Calculated properties

HSE06 ΔSCF on r2SCAN+rVV10 geometries gives an Al atom (bonded to 3 Cl, and to 2 O of the surface) of intact adsorbed AlCl3 on bare amorphous Al2O3 (coverage 0.90 per nm²) (remark: its lab check passed, but had no case like this; one small patch, and a learned potential made the glass; partly dissociated, with a bond stretched by over 18%; its calibration, in a metal, may not carry over; a bond of the surface opens) an Al 2p3/2 core-level binding energy (CLBE, from the surface's pre-adsorption vacuum level, aligned to one measured peak) of 81.15 eV.